First-principles data

Compound  Space group  Theory  Remark  Formation energy [eV/atom]  observed
Au2HgSnS2Te2  Fmm2  SCAN  doubtful: it includes the strain energy of another functional's geometry  -0.11  -
Co9Se8  Fm-3m  r2SCAN  doubtful: it includes the strain energy of another functional's geometry  -0.21  formation enthalpy = -617.6 kJ/mol (298.15 K, direct synthesis calorimetry)
BiSeO  I4/mmm  r2SCAN  -  -0.83  -
LiLuH4  I41/a  PBEsol  -  -0.50  -